Computed values

tetragonal NiCu2 (I4/mmm) (+1.6% (001) biaxial strain) was studied in GGA-PBE, where its volume equals 11.6 Å³ per atom.

rhombohedral Li2BiNbS6 (R-3) was studied in GGA-PBEsol, where its volume equals 20.5 Å³ per atom.

Within GGA-PBEsol, tetragonal CdPbBi2 (P-4m2) is found to have a volume of 29.2 Å³ per atom.

cubic boron antimonide (F-43m) was studied in DFT-LDA, where its static permittivity equals 11.7.